DFT results

zincite (ZnO), +3.6% (0001) biaxial strain by SevenNet-l3i5 (machine-learned potential) => strain energy per atom 19.37 meV per atom, ⟨σ∥⟩ (tension positive) 6.704 GPa
tetragonal SrC2 (#139), -2% uniaxial strain parallel to [110] by PBEsol => strain energy per atom 2.642 meV per atom, longitudinal stress in uniaxial tension (+) or compression (−) -2.205 GPa
B2 MgAg, +0.8% (110) biaxial strain by optB88-vdW (remark: doubtful) => strain energy per atom 1.055 meV per atom
diamond (C), +2% (001) biaxial strain by PBEsol => strain energy per atom 15.56 meV per atom, ⟨σ∥⟩ (tension positive) 21.79 GPa
antifluorite Rb2S (Fm-3m), +1.6% biaxial strain in the (001) plane, other dimensions held by PBE+D3(BJ) => strain energy per atom 2.288 meV per atom, ⟨σ∥⟩ (tension positive) 0.629 GPa
zinc-blende ZnSe (#216), -1.6% (001) biaxial strain by rSCAN => strain energy per atom 3.478 meV per atom, ⟨σ∥⟩ (tension positive) -1.405 GPa
delafossite PtCoO2, +4.5% (0001) biaxial strain by CHGNet 0.3.0 (machine-learned potential) => strain energy per atom 24.50 meV per atom, ⟨σ∥⟩ (tension positive) 5.908 GPa
tetragonal SiS2 (#122), -3% (001) biaxial strain by PBE+D3(BJ) => strain energy per atom 2.928 meV per atom, ⟨σ∥⟩ (tension positive) -0.777 GPa
α-GeTe, -1.2% (0001) biaxial strain by r2SCAN => strain energy per atom 2.431 meV per atom, ⟨σ∥⟩ (tension positive) -1.142 GPa
trigonal ordered Ga0.5Al0.5As (#156), uniaxial ε_[0001] = +3.6%, ε⊥ = 0 by revTPSS => strain energy per atom 12.82 meV per atom, longitudinal stress in uniaxial tension (+) or compression (−) 4.865 GPa
trigonal B2NP (#156), +2.4% uniaxial strain parallel to [1-100] by GFN1-xTB (tight binding) => strain energy per atom 5.956 meV per atom, longitudinal stress in uniaxial tension (+) or compression (−) 8.321 GPa
c-BAs, -1.5% uniaxial strain parallel to [110] by optB88-vdW => strain energy per atom 2.944 meV per atom, longitudinal stress in uniaxial tension (+) or compression (−) -4.512 GPa
tetragonal BeZnS2 (#115), -2.4% uniaxial strain parallel to [001] by MACE-MPA-0 (machine-learned potential) => strain energy per atom 2.298 meV per atom, longitudinal stress in uniaxial tension (+) or compression (−) -1.738 GPa
normal spinel MgAl2O4, -1% uniaxial strain parallel to [001] by PBEsol => strain energy per atom 0.495 meV per atom, longitudinal stress in uniaxial tension (+) or compression (−) -1.515 GPa
zinc-blende Si0.5Ge0.5 (#216), (001) biaxial strain, ε∥ = -2.4%, ε⊥ = 0 by Tersoff (force field) => strain energy per atom 16.19 meV per atom, ⟨σ∥⟩ (tension positive) -5.345 GPa
tetragonal ordered Ga0.5Al0.5P (#115), +1.2% (110) biaxial strain by PET-OMAD-S (machine-learned potential) => strain energy per atom 2.104 meV per atom, ⟨σ∥⟩ (tension positive) 1.382 GPa
cubic ZrPtGe (#216), uniaxial ε_[110] = -3%, ε⊥ = 0 by PW91 => strain energy per atom 13.57 meV per atom, longitudinal stress in uniaxial tension (+) or compression (−) -7.393 GPa
tetragonal In (#139), -2.4% uniaxial strain parallel to [100] by PBEsol (remark: doubtful: the k-mesh, or the interpolation on it, may be too coarse) => strain energy per atom 0.691 meV per atom, longitudinal stress in uniaxial tension (+) or compression (−) -0.517 GPa
trigonal SrGaGeH (#156), +1% (0001) biaxial strain by WC => strain energy per atom 1.540 meV per atom, ⟨σ∥⟩ (tension positive) 1.523 GPa
rock-salt LiF, +3% uniaxial strain parallel to [001] by PBEsol => strain energy per atom 1.726 meV per atom, longitudinal stress in uniaxial tension (+) or compression (−) 2.745 GPa
rhombohedral AlBP2 (#160), -1% uniaxial strain parallel to [11-20] by PBEsol => strain energy per atom 0.956 meV per atom, longitudinal stress in uniaxial tension (+) or compression (−) -1.819 GPa
orthorhombic SiC (#65), [010]–[100] shear strain: +2.25% by LDA => strain energy per atom 0.289 meV per atom, shear stress τ 0.314 GPa
cubic AlAs, (111) biaxial strain, ε∥ = +1.6%, ε⊥ = 0 by PET-MAD-S 1.6 (machine-learned potential) => strain energy per atom 6.182 meV per atom, ⟨σ∥⟩ (tension positive) 2.592 GPa
tetragonal ordered Ge0.75Si0.25 (#115), -1.5% (001) biaxial strain by PBE => strain energy per atom 4.383 meV per atom, ⟨σ∥⟩ (tension positive) -2.085 GPa